Crystal  Space group  System  Functional  Remark  Result
ordered Ga1.5Al0.5O3  No. 8  -  revPBE  doubtful: it includes the strain energy of another functional's geometry  formation enthalpy -1.90 eV atom⁻¹
AgH2N  No. 82  pressurized to 2 GPa  PET-OMat-S (machine-learned potential)  -  atomic volume 10.6 Å³/atom
Co4GaGe3  No. 26  -  PET-OMat-S (machine-learned potential)  -  K_0 142 GPa
In3GaSe4  I-42m  -  PBEsol  without LO-TO splitting  top zone-centre optical mode 254 cm-1